Compound & Symmetry & Theory & Formation energy [eV atom⁻¹] \\
\hline
SbNbO4 & Cmc21 & GGA-PBEsol & -2.12 \\
Ti3TaNb2Mn3Ru3 & Cmm2 & r²SCAN & -0.40 \\
BaAl2S4 & I422 & SG4 & -1.42 \\
NiCo2Si2 & P3m1 & GGA-PBEsol & -0.46 \\